{"compound": "amorphous InGaZnO_x (In/Ga/Zn molar ratio 5/1/3)", "system": "In atom (bonded to 5 O and 1 H; to 5 O without the defect; 2.27 Å from the defect) at interstitial H (charge -1; as H on metal; nearest metals In at 1.8 Å, Zn at 1.9 Å, In at 2.3 Å, Ga at 2.5 Å and Zn at 3.4 Å)", "method": "r²SCAN", "remark": "such values missed their lab check, which had only other elements; a learned potential made the glass; usually not the lowest form at this charge", "indium-115 quadrupolar coupling C_Q [MHz]": -126, "η_Q": 0.60}
{"compound": "the gas-phase dissociation ClO2F → ClO2 + F", "method": "r2SCAN-D4//ωB97X-D3(BJ)", "remark": "not checked against measurements", "bond cleavage energy at 0 K [eV]": 2.22}